DFT results

Task: estimate the r²SCAN+rVV10 result for the reaction [C6H6N]* + MoO2Cl2 → Cl* + [C6H6N]MoO2Cl at a full inhibitor layer of aniline (bound by aniline → C6H6N* + ½ H2; 3.9 per nm²) on 0.50 ML O/Mo(110) in the (2×1) phase (3-fold hollow sites) (1.82 nm² cell) (remark: not checked against measurements).
Answer: reaction energy from the separated reactants to the adsorbed products -0.43 eV and reaction energy to the fully separated products, referenced to the separated reactants 0.21 eV

Q: What does r²SCAN+rVV10 give for the reaction MoCl5 → MoCl4* + Cl* at a full inhibitor layer of octylphosphonic acid (bound by OctPO3H2 → OctPO3H2*; 4.5 per nm²), less one molecule per cell, on a-Al₂O₃ (7.2 OH/nm²) (1.11 nm² cell) (remark: not checked against measurements; a product has no bond to the surface, and might desorb; a surface atom is drawn up, over an unknown barrier; one patch of a glass that a learned potential made; the reference layer relaxed to a lower form; the slab has a lower form)?
A: The reaction energy from the separated reactants to the adsorbed products is -1.23 eV.

Q: What does ωB97M-V//r²SCAN+rVV10 give for the reaction N-H* + Hf(MeCp)2Me(OMe) → N-Hf(MeCp)2Me* + MeOH (Hf(MeCp)2Me(OMe) = methoxo(methyl)bis(methylcyclopentadienyl)hafnium) on amorphous Si₂N₂O surface terminated with 1.7 NH₂, 3.4 OH and 3.4 NH groups per nm² (1.18 nm² cell) (remark: not checked against measurements; its edge-sharing tetrahedra may be unusually reactive; one patch of a glass that a learned potential made; the slab has a lower form)?
A: The reaction energy from the separated reactants to the adsorbed products is -0.58 eV, the reaction energy to the fully separated products, referenced to the separated reactants is 0.16 eV and the energy required to desorb the gaseous product is 0.74 eV.

Q: What does optB88-vdW//r²SCAN+rVV10 give for the reaction Hf(NMe2)4 → Hf(NMe2)3* + NMe2* (Hf(NMe2)4 = tetrakis(dimethylamido)hafnium) at a full inhibitor layer of (dimethylamino)trimethylsilane (bound by SiMe3(NMe2) + H* → SiC3H9* + C2H7N; 2.8 per nm²), less one molecule per cell, on hydroxylated wz-ZnO(0001) slab with a bridging OH surface density of 5.6 nm⁻² (1.44 nm² cell) (remark: not checked against measurements; a surface atom is drawn up, over an unknown barrier; other bonds change too; the polar slab has an unscreened field)?
A: The reaction energy from the separated reactants to the adsorbed products is -2.00 eV.

Task: estimate the ωB97M-V//r²SCAN+rVV10 result for the reaction Co(C5H5)(CO)* + H2 → CoH(CO)* + CpH on amorphous Si3N4 with 4.3 NH2 and 4.3 NH per nm², carrying the product of CoCp(CO)2 → Co(C5H5)(CO)* + CO (1.16 nm² cell) (remark: not checked against measurements; its edge-sharing tetrahedra may be unusually reactive; one patch of a glass that a learned potential made; the precursor's own reaction is doubtful; the reference surface relaxed to a lower form; the slab has a lower form).
Answer: reaction energy from the separated reactants to the adsorbed products 0.89 eV, reaction energy to the fully separated products, referenced to the separated reactants 1.25 eV, reaction energy from the separated reactants to the separated products, with the surface annealed 1.21 eV and energy required to desorb the gaseous product 0.36 eV

Q: What does optB88-vdW//r²SCAN+rVV10 give for the reaction O-[C2H6ClSi]* + HfCl4 → O-HfCl3* + [C2H6ClSi]Cl at a full inhibitor layer of dichlorodimethylsilane (bound by SiMe2Cl2 + H* → SiC2H6Cl* + HCl; 3.3 per nm²), less one molecule per cell, on a-HfO₂ (6.7 OH/nm²) (1.19 nm² cell) (remark: not checked against measurements; one patch of a glass that a learned potential made; other bonds change too)?
A: The reaction energy from the separated reactants to the adsorbed products is -0.31 eV and the reaction energy to the fully separated products, referenced to the separated reactants is -0.24 eV.

Q: What does optB88-vdW//r²SCAN+rVV10 give for the reaction Mo(cht)(CO)3 → Mo(cht)(CO)2* + CO* (and then CO leaves to the gas; Mo(cht)(CO)3 = tricarbonyl(cycloheptatriene)molybdenum) at a full inhibitor layer of pyridine (bound by pyridine → C5H4N* + ½ H2; 4.5 per nm²), less one molecule per cell, on clean (100)-oriented TiN surface (1.78 nm² cell) (remark: not checked against measurements)?
A: The reaction energy from the separated reactants to the adsorbed products is 0.74 eV and the reaction energy to the fully separated products, referenced to the separated reactants is 0.56 eV.

Task: estimate the r²SCAN+rVV10 result for the reaction HfCp(NMe2)3 → Hf(C5H5)(NMe2)2* + NMe2* (HfCp(NMe2)3 = (cyclopentadienyl)tris(dimethylamido)hafnium) on clean tungsten-terminated WC(0001) (0.88 nm² cell) (remark: not checked against measurements).
Answer: reaction energy from the separated reactants to the adsorbed products -2.89 eV

Q: What does rev-vdW-DF2//r²SCAN+rVV10 give for the reaction Ru(tmm)(CO)3 → C7H5O3Ru* + H* (by C-H scission; Ru(tmm)(CO)3 = tricarbonyl(trimethylenemethane)ruthenium) at a full inhibitor layer of butylphosphonic acid (bound by BuPO3H2 → PC4H10O3* + ½ H2; 5.4 per nm²), less one molecule per cell, on clean cobalt (0001) surface (1.47 nm² cell) (remark: not checked against measurements; the inhibitors move aside, over an unknown barrier)?
A: The reaction energy from the separated reactants to the adsorbed products is 1.78 eV.

Q: What does rev-vdW-DF2//r²SCAN+rVV10 give for the reaction Mn(EtCp)2 → Mn(EtCp)* + EtCp* (Mn(EtCp)2 = bis(ethylcyclopentadienyl)manganese) on clean copper (111) surface (0.88 nm² cell) (remark: not checked against measurements; the gas's spin state is unsure)?
A: The reaction energy from the separated reactants to the adsorbed products is -2.18 eV.

Task: estimate the r²SCAN+rVV10 result for the reaction O-H* + Ru(PhEt)(Et-chd) → O-Ru(PhEt)(Et-chd·H)* (Ru(PhEt)(Et-chd) = (1-ethyl-1,4-cyclohexadiene)(ethylbenzene)ruthenium) on amorphous MoO₃ with an OH density of 4.1 nm⁻², as a model of native Mo oxide (1.46 nm² cell) (remark: not checked against measurements; one patch of a glass that a learned potential made).
Answer: annealed-surface reaction energy, separated reactants to adsorbed products -1.80 eV

Task: estimate the RPBE//r²SCAN+rVV10 result for the reaction Ru(tmm)(CO)3 → Ru(CO)3* + tmm* (Ru(tmm)(CO)3 = tricarbonyl(trimethylenemethane)ruthenium) on clean (110)-oriented NiAl surface (0.92 nm² cell) (remark: not checked against measurements).
Answer: annealed-surface reaction energy, separated reactants to adsorbed products 0.07 eV